DFT results

Formula, System, Functional, Remark, Quadrupole coupling constant C_Q of ¹¹⁵In [MHz]
amorphous InGaZnO4 of low density (4.75 g/cm³), "In atom (bonded to 5 O; 3.70 Å from the defect) at an O vacancy holding one H (charge -1; as H on metal; the missing O was bonded to 1 In, 1 Ga and 1 Zn; nearest metals In at 1.7 Å, Zn at 1.8 Å, Ga at 2.3 Å, In at 3.7 Å and In at 4.2 Å)", HSE06 on r²SCAN geometries, "such values missed their lab check, which had only other elements; a learned potential made the glass; metals trap two of the electrons, and in HSE06 such forms are almost never as stable as charge +1; the sign means little, as η is near 1", -218